DFT results

DFT-PBEsol predicts that KNa<sub>2</sub>NiO<sub>2</sub> in I4/mmm, no. 139 (remark: doubtful: the average over energy may be far from the value at the Fermi level itself, and can even change the other way) has a N(E) within ~0.4 eV of E<sub>F</sub> of 0.453 states/eV per atom.